When NiCu2Al5 in Pmm2 is calculated with EAM (force field) (remark: doubtful: it relaxed to a cell whose proportions differ from the given one's by over 8%; without LO-TO splitting), the highest phonon wavenumber at q = 0 (without LO–TO splitting) is 292 cm⁻¹.
When the sodium platinum hydride Na$_{2}$PtH$_{6}$ in Fm$\bar{3}$m, #225 (ε$_{biax}$ = +3% in the (001) plane, all other strains zero) is calculated with DFT (PBEsol) (remark: without LO-TO splitting), the highest phonon wavenumber at q = 0 (without LO–TO splitting) is 2108 cm⁻¹.
We ran PET-OMat-S (machine-learned potential) on MgGa2GeN4 in I-4 (+0.75% biaxial strain in the (001) plane) (remark: without LO-TO splitting) and found that its highest phonon wavenumber at q = 0 (without LO–TO splitting) is 658 cm⁻¹.
When intermetallic PbLi$_{6}$Sc in R$\bar{3}$m, #166 is calculated with PET-OMat-S (machine-learned potential) (remark: without LO-TO splitting), the highest phonon wavenumber at q = 0 (without LO–TO splitting) is 344 cm⁻¹.
When MoPt in P4/mmm is calculated with DFT-LDA (remark: without LO-TO splitting), the highest phonon wavenumber at q = 0 (without LO–TO splitting) is 193 cm⁻¹.
When hcp Ir in P63/mmc is calculated with DFT (PBEsol) (remark: without LO-TO splitting), the highest phonon wavenumber at q = 0 (without LO–TO splitting) is 205 cm⁻¹.
When L12 Ni3Ge in Pm-3m is calculated with DFT (PBEsol) (remark: without LO-TO splitting), the highest phonon wavenumber at q = 0 (without LO–TO splitting) is 297 cm⁻¹.
We ran GFN1-xTB (tight binding) on intermetallic Ru$_{7}$Ni in Im$\bar{3}$m, #229 (remark: without LO-TO splitting) and found that its highest phonon wavenumber at q = 0 (without LO–TO splitting) is 128 cm⁻¹.